First-principles data

crystal; symmetry; system; theory; result
Rh4SbAs; R-3m; -; PBE; density of states within about 0.4 eV of the Fermi energy 0.409 states/eV per atom
MoWTa(010); Fmm2; 4.6 Å film; PBE; "⟨d_NN⟩ 2.617 angstrom; separation of the film's two opposite outermost atomic planes 2.344 angstrom; shortest interatomic distance 2.545 angstrom"
Hg3Li; P63/mmc; Zn_Li defect, 1 in 6; LDA; density of states within about 0.4 eV of the Fermi energy 0.274 states/eV per atom
Pd2GeSi; Pmn21; (100) surface, 3.5 Å film; PBE; density of states within about 0.2 eV of the Fermi energy 0.440 states/eV per atom